Simulation summary

DFT (r2SCAN) gives B2NP (R3m, rhombohedral) (+1.5% biaxial strain in the (10-10) plane) a lowest ω_opt(Γ) (< 0 if imaginary) of 310.1 cm⁻¹. MACE-MPA-0 (machine-learned potential) gives Hf2Nb2CN2 (Imm2) a lowest ω_opt(Γ) (< 0 if imaginary) of 114.9 cm⁻¹. PBEsol+D3(BJ) gives SrAl2S4 (strontium thioaluminate) (I422, tetragonal) (-0.8% biaxial strain in the (110) plane) a lowest ω_opt(Γ) (< 0 if imaginary) of 51.87 cm⁻¹. DFT (r2SCAN) predicts that ordered AuAlS0.5Se1.5 (C2, monoclinic) has a lowest ω_opt(Γ) (< 0 if imaginary) of 41.69 cm⁻¹, an average electronic part of the relative permittivity of 6.713 and a zero-frequency electronic refractive index (directional average) of 2.591. DFT (r2SCAN) predicts that CaZr2Ir2 (I4/mmm, tetragonal) has a lowest ω_opt(Γ) (< 0 if imaginary) of 98.80 cm⁻¹. hybrid DFT (HSE06) gives WTiC2 (P31m, trigonal) a lowest ω_opt(Γ) (< 0 if imaginary) of 114.3 cm⁻¹. DFT-PBEsol predicts that Ca6PtAg (Amm2, orthorhombic) has a lowest ω_opt(Γ) (< 0 if imaginary) of 56.88 cm⁻¹. SevenNet-0 (machine-learned potential) gives MgGeP2 (magnesium germanium phosphide) (I-42d, tetragonal) (-2% biaxial strain in the (100) plane) a lowest ω_opt(Γ) (< 0 if imaginary) of 94.25 cm⁻¹. DFT-PBEsol predicts that YCoAl2 (Cmcm, orthorhombic) (+1.5% uniaxial strain along [100], other dimensions held) has a lowest ω_opt(Γ) (< 0 if imaginary) of 116.4 cm⁻¹. SevenNet-0 (machine-learned potential) predicts that ZrNbW2C2 (Pm, monoclinic) has a lowest ω_opt(Γ) (< 0 if imaginary) of 120.5 cm⁻¹. PET-OMat-S+D3(BJ) (machine-learned potential) predicts that MgCd5Se4Te2 (P31m, trigonal) has a lowest ω_opt(Γ) (< 0 if imaginary) of 28.19 cm⁻¹, a lattice thermal conductivity (κxx + κyy + κzz)/3 at room temperature of 2.132 W/(m·K), a lattice thermal conductivity perpendicular to the c axis at room temperature of 2.143 W/(m·K), a lattice thermal conductivity parallel to c (300 K) of 2.110 W/(m·K) and a directionally averaged lattice thermal conductivity at room temperature without isotope scattering of 2.154 W/(m·K). PET-OMat-S (machine-learned potential) gives SrCuZnGa (R3m, rhombohedral) a lowest ω_opt(Γ) (< 0 if imaginary) of 74.24 cm⁻¹. DFT-PBEsol gives MgZnGeS4 (I-4) (+2.4% uniaxial strain along [110], other dimensions held) a lowest ω_opt(Γ) (< 0 if imaginary) of 101.2 cm⁻¹, an average electronic part of the relative permittivity of 5.719 and a zero-frequency electronic refractive index (directional average) of 2.391. r²SCAN+rVV10 predicts that HfWS2Te2 (P3m1) has a lowest ω_opt(Γ) (< 0 if imaginary) of 20.07 cm⁻¹. DFT-PBEsol gives ordered In0.25Ga0.75P0.25As0.75 (R3m, rhombohedral) (+3% uniaxial strain along [1-100]) a lowest ω_opt(Γ) (< 0 if imaginary) of 40.33 cm⁻¹. DFT (r2SCAN) predicts that ordered Cd0.5Zn0.5S0.75Te0.25 (P3m1, trigonal) (on the lattice of Mg2Zn2S3Te) has a lowest ω_opt(Γ) (< 0 if imaginary) of 22.01 cm⁻¹.